First-principles data

| formula | symmetry | system | theory | remark | result |
|---|---|---|---|---|---|
| In2Zn3S6 | P3m1, #156 | +1.2% biaxial strain in the (0001) plane | PBE+D3(BJ) | - | out-of-plane strain ε_⊥ for the (0001) orientation -1.008 % |
| Nb2Cr2CN | P4mm | -1.5% biaxial strain in the (001) plane | PET-OMAD-S (machine-learned potential) | - | volume per atom 10.9 Å³/atom |
| BiSbSeTe2 | - | 2D slab | r2SCAN | - | electron affinity (EA) 4.42 eV |
| Hf2SrBaO6 | P4/mmm, #123 | -1.5% biaxial strain in the (001) plane, other dimensions held | PET-OMAD-S (machine-learned potential) | - | strain-induced change in total energy 8.644 meV atom⁻¹; avg. in-plane stress (+ = tension) -6.852 GPa |
| MoWS4 | P-6m2 | - | GFN1-xTB (tight binding) | doubtful: it relaxed to a cell whose proportions differ from the given one's by over 8% | harmonic mean of the directional hole effective masses 0.727 m_e |
| InS | Fm-3m | - | SCAN | - | mean density of states in a window of roughly ±0.2 eV centred on E_F 0.470 states/eV per atom; average Fermi velocity 7.955 10⁵ m/s |
| HfPtS4 | P2/m | -3.6% biaxial strain in the (100) plane | optB88-vdW | - | theoretical E_gap 0.57 eV |
| Si7C | P-43m | +1.6% biaxial strain in the (111) plane | PW91 | - | theoretical E_gap 0.00 eV |